Computed values

| formula | system | method | remark | result |
|---|---|---|---|---|
| Cl adsorbed on clean cubic TaN(100), coverage 1.3 nm⁻² | 0.77 nm² cell | r2SCAN+rVV10 | from a provisional projection; the starting surface has a lower form | mean ICOHP of the intact back bonds to N before the modification (surface Ta bonded to 1 Cl of the added atoms) -4.08 eV; mean ICOHP of the intact back bonds to N after the modification (surface Ta bonded to 1 Cl of the added atoms) -3.69 eV |
| initially bare AlN(10-10), after replacing 4.3 N per nm² by 3 Br each | 0.93 nm² cell | r2SCAN+rVV10 | a rebuilt layer, which a real surface needn't reach; from a provisional projection | mean ICOHP of the intact back bonds to N before the modification (surface Al bonded to 1 Br of the added atoms) -5.81 eV; mean ICOHP of the intact back bonds to N after the modification (surface Al bonded to 1 Br of the added atoms) -5.65 eV |
| initially bare TiN(100), after replacing 1.4 N per nm² by 3 F each | 0.71 nm² cell | r2SCAN+rVV10 | from a provisional projection | mean ICOHP of the intact back bonds to N before the modification (surface Ti bonded to 1 F of the added atoms) -3.38 eV; mean ICOHP of the intact back bonds to N after the modification (surface Ti bonded to 1 F of the added atoms) -3.77 eV |
| β-Si3N4(0001) with 6.0 NH2 and 6.0 NH per nm², after F-for-NH2 exchange at 0.7 per nm² | 1.50 nm² cell | r2SCAN+rVV10 | from a provisional projection | mean ICOHP of the intact back bonds to N before the modification (surface Si bonded to 1 F of the added atoms) -8.21 eV; mean ICOHP of the intact back bonds to N after the modification (surface Si bonded to 1 F of the added atoms) -8.47 eV |
| (0001)-oriented GaN with OH (θ = 0.75) and H2O (θ = 0.25) preadsorbed on separate top Ga atoms, plus HCl adsorbed at an areal density of 1.9 × 10¹⁴ cm⁻² | 1.05 nm² cell | r2SCAN+rVV10 | a rebuilt layer, which a real surface needn't reach; from a provisional projection; the polar slab has an unscreened field; the starting surface has a lower form | mean ICOHP of the intact back bonds to N before the modification (surface Ga bonded to 1 Cl of the added atoms) -5.61 eV; mean ICOHP of the intact back bonds to N after the modification (surface Ga bonded to 1 Cl of the added atoms) -5.65 eV |